Calculated properties

sapphire (alumina), H–C defect pair (Hᵢ–C_O), spin-polarized, total moment 0 μB at charge state +3 and 1 μB at charge state +2, not the lowest-energy structure but a metastable one at charge state +2 by r²SCAN (remark: it has rearranged away from the named sites; one charge is never the lowest (negative U); one vibration describes it poorly; other motions may carry the capture; the carrier moves to other atoms on the way, and a lower barrier may exist; such barriers missed their lab check, and real ones can be far lower) → electron capture barrier from Marcus theory (initial charge state +3) 0.30 eV
diamond cubic Si (Fd-3m), In on Si's site next to interstitial O, net spin 1 μB at charge 0 and 0 μB at charge -1 by DD-r2SCAN (remark: the pair isn't bound at some charges; one vibration describes it poorly; from an extrapolated curve; such barriers missed their lab check, and real ones can be far lower) → electron capture barrier from Marcus theory (initial charge state 0) 0.21 eV, classical activation energy for hole capture at charge -1, from the CC diagram 0.05 eV, Marcus-theory energy barrier to hole capture, initial charge -1 0.00 eV
HZO (HfZrO₄) (Pc), H–W defect pair (Hᵢ–W_Hf), spin-polarized, total moment 1 μB at charge state +2 and 2 μB at charge state +1, not the lowest-energy structure but a metastable one at charge state +1 by DD-r2SCAN (remark: the pair isn't bound at some charges; the host also self-traps holes; such barriers missed their lab check, and real ones can be far lower) → Marcus-theory energy barrier to hole capture, initial charge +1 1.70 eV
monoclinic zirconia, Ag incorporated on the Zr sublattice (Ag_Zr), total magnetization (μB): 1 for q = -2, 0 for q = -3 by HSE06 (remark: the host also self-traps holes; such barriers missed their lab check, and real ones can be far lower) → Marcus-theory energy barrier to hole capture, initial charge -3 0.53 eV